Simulation summary

triclinic AgZnF5 in P-1, #2 / r2SCAN / electron Fröhlich parameter α_e: 2.48 / polaronic binding energy of a conduction electron: 84 meV / effective LO phonon energy ħω_LO: 33 meV
columbite-type magnesium niobate, CB electrons / HSE06 with spin–orbit coupling (remark: The electrons are so heavy that they may hop rather than move in bands, which the calculation assumes) / Seebeck coefficient at 300 K and a carrier concentration of 1e+18 cm⁻³: -734 μV K⁻¹ / Seebeck coefficient at 300 K and a carrier concentration of 1e+19 cm⁻³: -536 μV K⁻¹ / Seebeck coefficient at 300 K and a carrier concentration of 1e+20 cm⁻³: -340 μV K⁻¹ / Seebeck coefficient at 300 K and a carrier concentration of 1e+21 cm⁻³: -158 μV K⁻¹
Zn2SnO4 in P4122, electrons / r2SCAN with spin–orbit coupling / Seebeck coefficient at 600 K and a carrier concentration of 1e+18 cm⁻³: -403 μV K⁻¹ / Seebeck coefficient at 600 K and a carrier concentration of 1e+19 cm⁻³: -213 μV K⁻¹ / Seebeck coefficient at 600 K and a carrier concentration of 1e+20 cm⁻³: -70 μV K⁻¹
monoclinic SrSnS2 in Cm, #8 / r2SCAN with spin–orbit coupling (remark: The undoped crystal's own electrons and holes change the coefficient by 10 μV/K or more up to 10¹⁸ per cm³ at 900 K, and the second set's often at heavier doping and lower temperature too. Those values hang on the gap, and on giving electrons and holes the same relaxation time. r2SCAN usually makes a gap too narrow. HSE06 gives these bands a gap of 0.82 eV) / 300 K conductivity-to-relaxation-time ratio (undoped): 7.2e-06 ×10¹⁸ per Ω m s / 600 K conductivity-to-relaxation-time ratio (undoped): 0.0093 ×10¹⁸ per Ω m s / 900 K conductivity-to-relaxation-time ratio (undoped): 0.13 ×10¹⁸ per Ω m s
trigonal BiTiRuO6 in P312, #149 / r2SCAN / cell volume per atom: 12.6 Å³/atom
tetragonal AgIn3P2Se2 in P-4m2, #115, CB electrons / HSE06 with spin–orbit coupling / Seebeck coefficient at 300 K and a carrier concentration of 1e+18 cm⁻³: -196 μV K⁻¹ / Seebeck coefficient at 300 K and a carrier concentration of 1e+19 cm⁻³: -64 μV K⁻¹
HgCdTe2 in I-42d / r2SCAN+rVV10 / first moment of the normalized mercury partial phonon density of states: 58 cm^-1 / first moment of the normalized cadmium partial phonon density of states: 94 cm^-1 / first moment of the normalized tellurium partial phonon density of states: 109 cm^-1
orthorhombic potassium tetrabromoaluminate in Pnna, #52, temperature: 300 K / r2SCAN+rVV10 / intragrain lattice thermal conductivity along a for a grain size of 100 nm: 0.37 W/(m K) / lattice thermal conductivity along the b axis within a single 100 nm grain: 0.39 W/(m K) / single-grain lattice thermal conductivity κ_l (c axis, 100 nm grain): 0.26 W/(m K)
rhombohedral CsHoS2 in R-3m, #166 / r2SCAN and r2SCAN+rVV10 / ε_s: 11.6
rhombohedral CuScTe2 in R3m, #160 / r2SCAN with spin–orbit coupling (remark: The undoped crystal's own electrons and holes change the coefficient by 10 μV/K or more up to 10¹⁹ per cm³ at 300 K, up to 10²⁰ at 600 K and up to 10²⁰ at 900 K, and the second set's often at heavier doping and lower temperature too. Those values, of which some even have their sign reversed, hang on the overlap, and on giving electrons and holes the same relaxation time. r2SCAN can close a real gap. HSE06 gives these bands a gap of 0.40 eV) / a-axis Seebeck coefficient α_a (undoped, T = 300 K): -33 μV K⁻¹ / a-axis Seebeck coefficient α_a (undoped, T = 600 K): -36 μV K⁻¹ / a-axis Seebeck coefficient α_a (undoped, T = 900 K): -38 μV K⁻¹ / undoped thermopower at 300 K with ∇T along c: 34 μV K⁻¹ / undoped thermopower at 600 K with ∇T along c: 66 μV K⁻¹ / undoped thermopower at 900 K with ∇T along c: 76 μV K⁻¹
GaAlSb2 in R3m / r2SCAN / ⟨ε_static⟩: 13.7 / mean polar phonon frequency: 33 meV / mean phonon energy: 22 meV
orthorhombic bilayer lanthanum nickelate in Cmcm, #63 / r2SCAN / total magnetic moment per atom: 0.00 μB per atom